Relaxed structures from a DFT study of these cases:
- an O vacancy with added H near the interface of Al2O3 on GaN(0001)
- an O vacancy near the interface of Al2O3 on GaN(0001)

They can include metastable forms and reference structures, such as a clean host or a free molecule. Learned potentials proposed many of the starting structures, and made any amorphous part.

A periodic cell (Al52Ga75H5N75O78, charge +3), relaxed in r2SCAN:
285
Lattice="11.4785 0 0 -0.4415 11.47 0 -0.3313 -0.3754 23.6772" pbc="T T T"
N 0.796 10.097 0.028
N 8.756 2.471 0.12
N 2.534 4.019 0.066
N 7.877 5.509 0.059
N 6.965 8.567 0.146
N 6.545 0.186 0.225
N 0.342 1.698 0.194
N 10.964 4.793 0.194
N 4.747 6.286 0.163
N 3.904 9.381 0.192
N 1.688 7.071 0.254
N 10.056 7.836 0.288
N 9.163 10.893 0.288
Ga 5.166 1.492 0.673
Ga 2.162 2.207 0.702
Ga 7.37 3.746 0.696
Ga 2.546 10.645 0.745
Ga 10.483 3.002 0.806
Ga 4.321 4.488 0.754
Ga 1.248 5.256 0.83
Ga 9.579 6.023 0.845
Ga 6.556 6.765 0.776
Ga 3.484 7.588 0.828
Ga 0.35 8.368 0.838
Ga 5.675 9.843 0.825
Ga 10.973 11.346 0.803
Ga 8.305 0.741 0.852
Ga 8.689 9.089 0.89
N 5.191 1.454 2.657
N 2.119 2.215 2.668
N 10.511 2.978 2.742
N 7.404 3.738 2.683
N 4.314 4.5 2.711
N 6.535 6.794 2.732
N 2.546 10.633 2.707
N 10.964 11.383 2.743
N 8.295 0.702 2.776
N 1.241 5.272 2.761
N 9.62 6.027 2.779
N 3.441 7.57 2.761
N 0.362 8.336 2.773
N 8.732 9.094 2.81
N 5.655 9.864 2.757
Ga 3.439 0.949 3.334
Ga 5.645 3.225 3.33
Ga 6.513 0.193 3.357
Ga 0.366 1.706 3.363
Ga 8.733 2.491 3.377
Ga 2.561 3.982 3.367
Ga 10.953 4.756 3.396
Ga 7.844 5.509 3.368
Ga 4.768 6.281 3.36
Ga 1.681 7.053 3.405
Ga 10.07 7.814 3.403
Ga 6.96 8.576 3.399
Ga 3.878 9.365 3.363
Ga 0.803 10.117 3.401
Ga 9.185 10.893 3.387
N 6.523 0.184 5.307
N 3.432 0.944 5.296
N 0.358 1.705 5.322
N 8.749 2.477 5.332
N 5.647 3.232 5.293
N 2.549 3.986 5.327
N 7.856 5.523 5.32
N 4.764 6.291 5.318
N 6.971 8.59 5.342
N 3.877 9.351 5.317
N 9.19 10.886 5.335
N 10.953 4.752 5.35
N 1.671 7.04 5.361
N 10.076 7.81 5.361
N 0.793 10.103 5.354
Ga 8.292 0.685 5.939
Ga 5.198 1.452 5.928
Ga 7.411 3.742 5.94
Ga 4.319 4.503 5.929
Ga 6.535 6.8 5.943
Ga 3.442 7.567 5.949
Ga 8.747 9.1 5.949
Ga 5.641 9.873 5.943
Ga 2.565 10.632 5.941
Ga -0.085 -0.074 5.961
Ga 2.115 2.206 5.971
Ga 10.516 2.972 5.981
Ga 1.232 5.253 5.989
Ga 9.62 6.018 5.962
Ga 0.359 8.317 5.992
N -0.072 -0.079 7.921
N 8.297 0.67 7.895
N 5.194 1.451 7.88
N 2.11 2.2 7.947
N 7.418 3.744 7.894
N 4.31 4.512 7.885
N 9.62 6.01 7.927
N 6.545 6.817 7.894
N 3.43 7.564 7.917
N 8.764 9.1 7.906
N 5.636 9.878 7.898
N 2.566 10.627 7.892
N 10.524 2.97 7.958
N 1.222 5.238 7.977
N 0.368 8.301 7.995
Ga 6.523 0.196 8.527
Ga 3.449 0.925 8.536
Ga 8.735 2.45 8.512
Ga 5.642 3.236 8.473
Ga 7.843 5.528 8.532
Ga 4.78 6.296 8.489
Ga 10.036 7.788 8.519
Ga 6.979 8.619 8.494
Ga 3.876 9.355 8.528
Ga 0.819 10.131 8.516
Ga 9.197 10.891 8.535
Ga 0.351 1.681 8.599
Ga 2.575 3.975 8.568
Ga 10.922 4.756 8.62
Ga 1.708 6.996 8.567
N 5.642 3.25 10.411
N 4.781 6.318 10.423
N 7.004 8.67 10.434
N 6.497 0.233 10.489
N 3.44 0.9 10.501
N 8.724 2.442 10.452
N 7.809 5.542 10.5
N 10.052 7.77 10.522
N 3.867 9.351 10.481
N 0.843 10.078 10.5
N 9.227 10.903 10.483
N 0.347 1.646 10.618
N 2.606 3.956 10.558
N 10.878 4.759 10.64
N 1.693 6.949 10.672
Ga 0.364 8.28 10.797
Ga 7.402 3.725 10.999
Ga 4.396 4.548 11.048
Ga 5.175 1.513 11.081
Ga 2.146 2.159 11.12
Ga 10.44 2.922 11.116
Ga 6.517 6.878 11.052
Ga 3.497 7.577 11.113
Ga 8.773 9.149 11.056
Ga 5.646 9.911 11.052
Ga 8.285 0.667 11.165
Ga 2.587 10.605 11.182
Ga -0.514 11.276 11.225
Ga 1.215 5.106 11.257
Ga 9.501 6.038 11.257
H 8.296 0.536 12.694
O 7.338 3.418 12.837
O 6.594 7.428 12.813
O 4.806 2.037 12.895
O 4.859 4.785 12.899
O 3.905 7.536 12.913
O 9.099 9.06 12.902
O 5.381 9.984 12.889
O 1.993 1.883 13.033
O 10.316 2.768 13.039
O 1.149 4.37 13.005
O -0.228 10.67 13.025
O 8.973 6.238 13.117
O 2.625 10.808 13.091
H 10.977 5.681 13.409
Al 8.136 7.777 13.633
Al 0.52 2.682 13.717
Al 5.713 3.406 13.727
Al 5.341 8.375 13.809
Al 8.698 2.981 13.899
Al 4.171 6.081 13.863
Al 4.204 10.757 13.963
Al 3.452 2.019 14.093
Al 1.575 -0.2 14.189
Al 10.375 9.495 14.178
O -0.341 5.872 14.338
O 8.512 1.405 14.725
Al 1.178 5.029 14.719
O 0.239 1.068 14.808
O 2.731 5.847 14.798
O 6.963 8.681 14.843
Al 9.395 5.891 14.925
O 5.363 0.577 14.963
O 4.21 3.38 15
O 5.178 6.863 15.037
O 4.29 9.371 15.028
O 9.088 4.144 15.138
O 9.583 7.866 15.072
O 2.917 0.738 15.246
O 6.74 3.085 15.21
O 0.581 9.82 15.212
Al 10.009 0.687 15.297
O 1.014 3.341 15.308
O 9.326 10.44 15.27
Al 6.897 1.243 15.582
O 7.609 6.036 15.742
Al 7.849 9.755 15.955
Al 6.506 7.375 16.142
Al 7.54 4.304 16.3
O 0.946 5.853 16.451
Al 2.581 6.417 16.473
O 7.092 11.179 16.531
Al 4.336 0.861 16.562
Al 0.589 2.03 16.582
Al 4.385 3.873 16.731
O 2.455 8.168 16.741
Al 4.002 9.127 16.712
O 10.291 1.507 16.779
O 9.833 6.016 16.903
Al 9.553 7.762 16.942
Al 0.961 9.264 16.853
O 7.919 8.398 17.104
O 6.033 1.514 17.183
Al -0.242 5.074 17.348
O 3.73 2.377 17.407
O 5.975 4.498 17.369
O 5.271 8.015 17.351
O 3.917 10.746 17.449
O 3.343 5.186 17.474
O 10.812 8.867 17.454
O 0.013 3.41 17.652
O 8.65 3.96 17.766
O 1.392 1.154 17.859
Al 7.069 0.474 18.078
Al 9.609 2.499 18.052
O 1.559 9.86 18.456
O 8.477 1.247 18.711
Al 8.983 5.528 18.744
O 9.64 7.281 19.069
Al 5.072 7.69 19.093
Al 1.495 -0.014 19.152
Al 3.481 2.383 19.168
Al 5.914 4.683 19.193
O 10.849 5.104 19.168
Al 10.226 9.307 19.159
O 5.861 10.866 19.242
O 1.644 6.659 19.326
O 8.635 10.165 19.312
O -0.663 11.008 19.335
O 2.159 3.633 19.396
Al 2.942 5.327 19.369
O 3.725 8.819 19.351
Al 4.051 10.668 19.361
Al 0.349 3.392 19.489
O 4.666 6.026 19.458
O 3.349 0.626 19.571
O 10.544 2.188 19.578
Al 1.938 8.466 19.627
Al 9.813 0.489 19.677
O 4.92 3.301 19.723
O 7.526 5.253 19.727
Al -0.196 6.745 19.866
O 6.504 8.145 19.918
Al 7.071 9.757 19.868
O 0.118 8.521 20.079
O 1.57 -0.269 21.119
O 0.512 3.702 21.313
O 3.027 5.184 21.28
O 3.945 10.625 21.293
O 9.3 0.626 21.409
O 6.763 2.103 21.355
O 2.04 8.642 21.446
O 3.41 2.314 21.48
O 10.726 6.274 21.517
Al 5.3 2.975 21.631
O 8.983 3.889 21.576
O 5.814 4.804 21.579
O 7.221 9.795 21.634
Al 3.143 0.467 21.678
Al 7.6 5.154 21.719
O 8.002 6.94 21.729
O 4.823 7.676 21.715
O 10.004 9.26 21.705
Al 0.478 9.615 21.769
Al 8.372 2.143 21.916
Al 2.242 3.682 21.867
Al 6.625 8.101 21.89
Al 10.593 4.52 22.042
Al 4.475 5.929 21.981
Al 3.651 9.019 22.026
Al 9.607 7.531 22.149
Al 8.754 10.484 22.155
H 6.258 -0.217 22.882
H -0.023 1.295 22.85
H 1.369 6.719 22.912
N 3.096 0.531 23.635
N 5.269 2.879 23.653

A periodic cell (Al52Ga75H5N75O78, charge +1), relaxed in r2SCAN:
285
Lattice="11.4785 0 0 -0.4415 11.47 0 -0.3313 -0.3754 23.6772" pbc="T T T"
N 0.803 10.084 0.012
N 8.76 2.454 0.112
N 2.537 4.007 0.072
N 7.877 5.489 0.061
N 6.966 8.553 0.149
N 6.547 0.173 0.226
N 0.345 1.685 0.192
N 10.968 4.77 0.201
N 4.75 6.273 0.164
N 3.913 9.371 0.193
N 1.693 7.057 0.253
N 10.055 7.825 0.253
N 9.167 10.878 0.279
Ga 5.165 1.479 0.676
Ga 2.165 2.193 0.706
Ga 7.372 3.728 0.696
Ga 2.548 10.632 0.742
Ga 8.31 0.724 0.849
Ga 10.483 2.986 0.812
Ga 4.324 4.476 0.76
Ga 1.25 5.244 0.836
Ga 9.584 6.015 0.833
Ga 6.559 6.751 0.78
Ga 3.486 7.578 0.829
Ga 0.345 8.354 0.822
Ga 5.679 9.829 0.834
Ga 10.977 11.33 0.796
Ga 8.697 9.071 0.879
N 5.185 1.443 2.657
N 2.116 2.205 2.671
N 10.507 2.966 2.744
N 7.4 3.726 2.681
N 4.309 4.492 2.713
N 6.529 6.784 2.733
N 2.542 10.623 2.701
N 10.961 11.373 2.733
N 8.291 0.69 2.771
N 1.237 5.263 2.76
N 9.617 6.018 2.767
N 3.437 7.563 2.757
N 0.356 8.327 2.755
N 8.729 9.084 2.798
N 5.65 9.853 2.762
Ga 3.432 0.935 3.345
Ga 5.639 3.216 3.337
Ga 6.509 0.184 3.362
Ga 0.361 1.692 3.372
Ga 8.729 2.479 3.38
Ga 2.554 3.975 3.378
Ga 10.948 4.749 3.402
Ga 7.842 5.5 3.37
Ga 4.759 6.275 3.37
Ga 1.674 7.047 3.407
Ga 10.067 7.805 3.403
Ga 6.96 8.567 3.403
Ga 3.868 9.355 3.376
Ga 0.798 10.105 3.402
Ga 9.184 10.88 3.39
N 6.511 0.178 5.304
N 3.419 0.932 5.302
N 0.349 1.693 5.324
N 8.739 2.47 5.327
N 5.634 3.226 5.293
N 2.535 3.983 5.33
N 10.945 4.749 5.348
N 7.847 5.518 5.316
N 4.745 6.288 5.32
N 1.658 7.035 5.347
N 10.066 7.805 5.345
N 6.962 8.585 5.339
N 3.857 9.344 5.322
N 0.782 10.095 5.34
N 9.185 10.879 5.332
Ga 8.283 0.677 5.942
Ga 5.184 1.444 5.939
Ga 7.401 3.737 5.944
Ga 4.305 4.499 5.941
Ga 6.519 6.794 5.945
Ga 5.624 9.864 5.948
Ga 11.393 -0.091 5.984
Ga 2.105 2.203 5.983
Ga 10.508 2.967 5.985
Ga 1.221 5.262 6.015
Ga 9.614 6.021 5.977
Ga 3.412 7.56 5.979
Ga 0.349 8.312 6.01
Ga 8.744 9.089 5.963
Ga 2.539 10.62 5.973
N -0.073 -0.097 7.934
N 8.277 0.671 7.887
N 5.173 1.448 7.884
N 2.099 2.205 7.946
N 10.51 2.964 7.947
N 7.402 3.74 7.887
N 4.294 4.509 7.889
N 9.609 6.016 7.924
N 6.516 6.813 7.884
N 3.385 7.559 7.932
N 8.755 9.094 7.904
N 5.61 9.875 7.892
N 2.527 10.616 7.916
N 1.206 5.255 7.986
N 0.351 8.298 7.956
Ga 6.505 0.189 8.528
Ga 8.723 2.449 8.513
Ga 5.626 3.234 8.483
Ga 7.831 5.534 8.524
Ga 4.744 6.304 8.497
Ga 6.965 8.616 8.482
Ga 3.846 9.346 8.545
Ga 9.185 10.89 8.531
Ga 3.423 0.913 8.551
Ga 0.341 1.673 8.598
Ga 2.55 3.988 8.583
Ga 10.91 4.757 8.623
Ga 10.066 7.798 8.587
Ga 0.784 10.067 8.628
Ga 1.636 7.031 8.689
N 8.713 2.445 10.447
N 5.632 3.249 10.42
N 4.749 6.322 10.425
N 6.964 8.673 10.41
N 6.478 0.228 10.483
N 3.425 0.9 10.512
N 7.783 5.54 10.476
N 10.038 7.786 10.513
N 3.836 9.347 10.491
N 9.203 10.924 10.469
N 0.339 1.669 10.597
N 2.587 3.962 10.566
N 10.86 4.755 10.625
N 0.796 10.032 10.57
N 1.634 6.968 10.693
Ga 7.4 3.734 10.997
Ga 4.376 4.552 11.047
Ga 6.49 6.88 11.026
Ga 8.76 9.139 10.988
Ga 5.612 9.903 11.044
Ga 5.161 1.508 11.08
Ga 2.131 2.168 11.117
Ga 10.435 2.932 11.109
Ga 3.422 7.566 11.119
Ga -0.072 -0.176 11.195
Ga 8.269 0.666 11.159
Ga 9.502 6.073 11.2
Ga 2.525 10.589 11.186
Ga 1.188 5.149 11.271
Ga 0.269 8.258 11.574
H 8.229 0.593 12.69
O 7.376 3.433 12.845
O 6.52 7.439 12.788
O 4.84 2.04 12.91
O 4.861 4.782 12.904
O 3.86 7.522 12.922
O 8.94 9.175 12.85
O 5.353 9.984 12.882
O 10.338 2.739 13.033
O 1.158 4.366 13.006
O 8.866 6.271 13.01
O -0.289 10.921 13.049
O 2.007 1.904 13.051
O 2.623 10.842 13.095
Al 8.07 7.829 13.553
Al 0.534 2.708 13.723
Al 5.755 3.418 13.727
H -0.223 6.757 13.736
Al 5.285 8.374 13.791
Al 8.738 2.952 13.903
Al 4.139 6.069 13.866
Al 10.461 9.45 13.886
Al 4.197 10.776 13.961
Al 3.474 2.06 14.081
Al 1.597 -0.152 14.2
O -0.368 5.965 14.306
O 8.595 1.381 14.741
Al 1.115 5.066 14.681
Al 9.338 5.874 14.691
O 2.692 5.843 14.809
O 6.929 8.684 14.824
O 0.313 1.111 14.905
O 9.516 7.793 14.942
O 5.446 0.548 14.96
O 4.262 3.404 15
O 5.154 6.853 15.04
O 4.261 9.375 15.02
O 9.161 4.162 15.114
O 3 0.773 15.24
O 6.815 3.073 15.208
O 0.674 9.892 15.236
O 9.417 10.35 15.196
Al 10.088 0.608 15.304
O 0.967 3.4 15.323
Al 6.969 1.228 15.573
O 7.615 6.012 15.686
Al 7.894 9.749 15.875
Al 6.518 7.365 16.1
Al 7.595 4.31 16.309
Al 4.409 0.858 16.533
O 0.897 5.863 16.486
Al 2.541 6.394 16.486
O 7.176 11.167 16.52
Al 0.579 2.047 16.598
Al 4.41 3.888 16.725
Al 9.58 7.792 16.72
Al 4.01 9.114 16.703
O 10.304 1.435 16.817
O 2.469 8.145 16.77
Al 0.974 9.259 16.841
O 7.972 8.401 17.049
O 9.762 6.099 17.11
O 6.09 1.491 17.174
O 5.307 8.019 17.337
O 3.782 2.371 17.379
O 5.999 4.498 17.367
Al -0.313 5.089 17.365
O 3.951 10.744 17.439
O 3.347 5.178 17.472
O 10.837 8.764 17.458
O -0.048 3.415 17.653
O 8.676 3.958 17.773
O 1.41 1.256 17.952
Al 7.117 0.439 18.063
Al 9.625 2.487 18.058
O 1.581 9.873 18.44
O 8.489 1.238 18.732
Al 9.004 5.616 18.796
Al 3.46 2.368 19.116
Al 5.091 7.679 19.07
Al 1.487 -0.02 19.154
Al 5.926 4.666 19.188
O 10.884 5.105 19.214
Al 10.206 9.207 19.178
O 5.885 10.851 19.233
O 3.755 8.821 19.34
O 8.639 10.141 19.312
Al 4.074 10.669 19.343
O -0.659 10.949 19.303
O 2.164 3.636 19.382
Al 2.959 5.317 19.369
O 1.686 6.66 19.352
O 9.652 7.305 19.381
Al 0.357 3.376 19.482
O 4.681 6.018 19.453
O 3.38 0.622 19.577
O 10.561 2.16 19.591
Al 1.971 8.473 19.617
Al 9.833 0.454 19.66
O 4.903 3.296 19.711
O 7.532 5.244 19.736
Al -0.139 6.732 19.931
O 6.516 8.123 19.916
Al 7.08 9.736 19.869
O 0.179 8.53 20.096
O 1.579 -0.269 21.107
O 0.53 3.662 21.32
O 3.038 5.165 21.285
O 3.972 10.622 21.293
O 9.308 0.605 21.4
O 6.771 2.11 21.351
O 2.079 8.648 21.445
O 3.421 2.305 21.499
Al 5.293 2.963 21.622
O 9 3.877 21.581
O 5.814 4.787 21.58
O 10.812 6.248 21.59
O 7.228 9.772 21.635
Al 3.159 0.461 21.664
Al 7.602 5.128 21.722
O 7.998 6.909 21.747
O 4.836 7.663 21.72
O 10.017 9.251 21.691
Al 0.498 9.602 21.748
Al 8.384 2.126 21.904
Al 2.253 3.664 21.874
Al 6.635 8.079 21.894
Al 10.618 4.494 22.049
Al 4.481 5.918 21.984
Al 3.678 9.018 22.03
Al 9.621 7.506 22.093
Al 8.765 10.465 22.145
H -0.018 1.288 22.848
H 6.255 -0.234 22.883
H 1.369 6.696 22.911
N 3.098 0.517 23.63
N 5.271 2.865 23.654

A periodic cell (Al52Ga75H5N75O78, net moment 1 μB), relaxed in r2SCAN:
285
Lattice="11.4785 0 0 -0.4415 11.47 0 -0.3313 -0.3754 23.6772" pbc="T T T"
N 7.883 5.504 0.042
N 8.764 2.461 0.109
N 2.538 4.029 0.071
N 10.97 4.797 0.12
N 6.988 8.559 0.146
N 0.813 10.111 0.073
N 6.555 0.176 0.221
N 0.356 1.702 0.192
N 4.766 6.269 0.19
N 3.916 9.363 0.186
N 1.696 7.075 0.257
N 10.07 7.843 0.287
N 9.177 10.896 0.273
Ga 5.184 1.495 0.68
Ga 2.178 2.215 0.696
Ga 7.38 3.746 0.682
Ga 2.574 10.643 0.75
Ga 8.315 0.735 0.84
Ga 10.495 3.019 0.767
Ga 4.327 4.47 0.754
Ga 1.24 5.256 0.8
Ga 9.594 6.015 0.801
Ga 6.575 6.757 0.775
Ga 3.494 7.578 0.827
Ga 0.362 8.371 0.84
Ga 5.683 9.829 0.81
Ga 10.981 11.358 0.806
Ga 8.704 9.092 0.88
N 5.199 1.452 2.666
N 2.121 2.217 2.668
N 10.509 2.985 2.717
N 7.408 3.74 2.678
N 4.315 4.497 2.716
N 1.235 5.275 2.741
N 6.54 6.796 2.733
N 2.554 10.633 2.712
N 10.959 11.389 2.744
N 8.295 0.701 2.767
N 9.62 6.027 2.75
N 3.445 7.57 2.76
N 0.362 8.34 2.772
N 8.732 9.1 2.802
N 5.658 9.862 2.75
Ga 3.441 0.95 3.334
Ga 5.65 3.225 3.331
Ga 6.516 0.191 3.359
Ga 0.362 1.714 3.351
Ga 8.734 2.493 3.365
Ga 2.555 3.989 3.358
Ga 10.949 4.762 3.381
Ga 7.849 5.509 3.361
Ga 4.771 6.28 3.357
Ga 1.68 7.053 3.393
Ga 10.065 7.814 3.388
Ga 6.963 8.578 3.399
Ga 3.881 9.365 3.367
Ga 0.804 10.124 3.394
Ga 9.183 10.894 3.39
N 6.515 0.186 5.309
N 3.424 0.947 5.292
N 0.344 1.708 5.307
N 8.735 2.478 5.321
N 5.643 3.233 5.293
N 2.539 3.995 5.317
N 10.94 4.76 5.333
N 7.846 5.525 5.313
N 4.759 6.296 5.312
N 1.662 7.049 5.339
N 10.058 7.815 5.338
N 6.962 8.594 5.342
N 3.869 9.36 5.316
N 0.781 10.114 5.336
N 9.174 10.889 5.334
Ga 5.186 1.454 5.937
Ga 7.403 3.746 5.95
Ga 4.314 4.507 5.924
Ga 3.429 7.572 5.948
Ga 11.381 -0.072 5.964
Ga 8.281 0.689 5.953
Ga 2.103 2.21 5.959
Ga 10.503 2.976 5.966
Ga 1.221 5.268 5.983
Ga 9.607 6.03 5.962
Ga 6.527 6.803 5.951
Ga 0.342 8.328 5.978
Ga 8.738 9.1 5.964
Ga 5.632 9.876 5.956
Ga 2.546 10.636 5.951
N -0.103 -0.079 7.91
N 8.271 0.679 7.906
N 5.167 1.455 7.883
N 2.087 2.206 7.918
N 10.499 2.969 7.925
N 7.399 3.748 7.903
N 4.305 4.516 7.871
N 9.595 6.023 7.912
N 6.529 6.821 7.898
N 3.413 7.575 7.897
N 0.335 8.32 7.929
N 8.744 9.1 7.913
N 5.62 9.889 7.906
N 2.53 10.633 7.893
N 1.204 5.265 7.953
Ga 8.723 2.459 8.528
Ga 5.621 3.233 8.498
Ga 2.559 3.985 8.53
Ga 4.755 6.307 8.49
Ga 6.961 8.624 8.517
Ga 3.848 9.365 8.528
Ga 6.495 0.209 8.556
Ga 3.413 0.931 8.552
Ga 0.328 1.682 8.584
Ga 10.895 4.758 8.576
Ga 7.83 5.535 8.558
Ga 1.661 7.06 8.578
Ga 10.049 7.798 8.563
Ga 0.774 10.11 8.559
Ga 9.174 10.89 8.554
N 5.611 3.239 10.432
N 4.763 6.324 10.418
N 6.457 0.26 10.514
N 3.387 0.919 10.504
N 8.718 2.455 10.466
N 2.588 3.972 10.493
N 7.792 5.531 10.529
N 10.023 7.763 10.507
N 6.955 8.675 10.457
N 3.828 9.371 10.469
N 0.773 10.099 10.494
N 9.181 10.897 10.502
N 0.31 1.663 10.564
N 10.862 4.752 10.563
N 1.67 7.029 10.562
Ga 7.372 3.713 11.039
Ga 4.365 4.553 11.046
Ga 1.21 5.215 11.024
Ga 2.092 2.194 11.129
Ga 10.45 2.934 11.122
Ga 6.493 6.875 11.077
Ga 3.456 7.589 11.088
Ga 8.75 9.117 11.06
Ga 5.595 9.933 11.07
Ga -0.101 -0.155 11.228
Ga 8.255 0.676 11.173
Ga 5.1 1.518 11.165
Ga 0.309 8.319 11.25
Ga 2.504 10.608 11.162
Ga 9.525 6.035 11.25
H 8.306 0.615 12.709
O 1.174 4.805 12.84
O 7.291 3.284 12.852
O 4.848 4.749 12.889
O 6.58 7.384 12.855
O 3.899 7.501 12.89
O 9.032 8.986 12.921
O 5.281 10.031 12.886
O 4.651 1.949 12.974
O 1.805 2.22 12.978
O 2.499 10.775 13.046
O 10.382 2.894 13.073
O 9.066 6.147 13.127
O -0.371 10.871 13.076
H 0.499 7.428 13.464
Al 5.616 3.273 13.746
Al 8.142 7.661 13.686
Al 0.539 3.367 13.758
Al 5.283 8.429 13.804
Al 8.709 2.86 13.877
Al 4.152 6.046 13.864
Al 10.393 9.437 14.037
Al 4.082 10.926 13.976
Al 0.995 6.052 14.058
Al 1.099 11.118 14.239
Al 2.992 2.28 14.335
O 8.657 1.319 14.794
O -0.262 5.019 14.838
O 2.618 5.971 14.765
Al 9.392 5.718 14.889
O 6.944 8.647 14.859
O 5.559 0.474 15.006
O 4.169 3.515 14.977
O 4.219 9.424 14.978
O 0.571 9.454 14.951
O 3.124 0.627 15.121
O 8.918 4.038 15.123
O 5.086 6.865 15.082
O 9.607 7.631 15.094
O 6.668 2.959 15.218
O 0.468 0.648 15.321
O 1.477 2.985 15.265
O 9.375 10.312 15.274
Al 10.168 0.563 15.431
Al 7.025 1.173 15.626
O 7.545 5.977 15.704
Al 7.889 9.678 15.967
Al 6.485 7.339 16.135
Al 7.447 4.236 16.255
Al 2.62 6.497 16.442
Al 0.796 8.505 16.405
Al 4.504 0.843 16.499
O 0.82 6.638 16.488
Al -0.08 5.096 16.613
O 7.192 11.106 16.609
Al 0.732 2.007 16.661
Al 4.326 3.918 16.698
Al 4.049 9.196 16.673
O 10.364 1.638 16.803
O 2.551 8.253 16.803
O 9.82 5.826 16.92
Al 9.534 7.593 17.025
O 7.927 8.312 17.101
O 6.124 1.474 17.224
O 3.776 2.345 17.283
O 5.908 4.497 17.335
O 5.291 8.053 17.346
O 3.224 5.192 17.415
O 10.824 8.819 17.37
O 0.293 3.667 17.49
O 3.961 10.774 17.452
O 8.51 3.843 17.736
Al 9.448 2.426 18.048
Al 7.03 0.351 18.135
O 1.5 1.456 18.217
O 8.46 1.129 18.75
Al 9.075 5.345 18.695
O 1.938 10.032 18.939
Al 3.357 2.357 19.008
O 9.66 7.183 18.95
Al 10.325 9.332 19.044
Al 5.127 7.64 19.075
Al 5.914 4.614 19.166
O -0.593 11.031 19.237
Al 1.56 0.059 19.33
Al 0.362 3.449 19.348
O 8.711 10.103 19.343
Al 3.811 10.552 19.345
O 5.819 10.729 19.264
O 10.534 2.222 19.446
O 2.201 3.695 19.434
O 10.726 4.948 19.405
Al 2.947 5.344 19.392
O 4.686 5.972 19.392
O 1.641 6.622 19.357
O 3.782 8.649 19.504
Al 9.875 0.482 19.66
O 3.42 0.723 19.712
O 4.866 3.257 19.674
O 7.548 5.18 19.698
Al 1.95 8.426 19.701
Al -0.216 6.662 19.798
Al 7.106 9.69 19.847
O 6.557 8.066 19.932
O 0.109 8.479 19.98
O 1.515 -0.166 21.25
O 0.542 3.613 21.295
O 3.043 5.212 21.314
O 3.878 10.581 21.321
O 9.358 0.629 21.393
O 6.761 2.085 21.351
O 10.792 6.312 21.532
O 1.979 8.603 21.526
O 3.457 2.348 21.624
Al 5.272 2.945 21.58
O 8.982 3.857 21.575
O 5.82 4.774 21.56
O 7.278 9.755 21.62
Al 3.18 0.505 21.695
Al 7.617 5.13 21.658
O 8.055 6.915 21.725
O 10.085 9.271 21.743
Al 2.253 3.68 21.845
O 4.864 7.635 21.764
Al 0.497 9.655 21.825
Al 8.375 2.133 21.903
Al 10.626 4.513 21.917
Al 6.661 8.068 21.883
Al 4.502 5.901 22.014
Al 3.643 8.966 22.001
Al 9.66 7.532 22.141
Al 8.797 10.475 22.132
H 0.014 1.294 22.848
H 6.256 -0.222 22.877
H 1.369 6.738 22.914
N 3.119 0.531 23.67
N 5.293 2.874 23.67
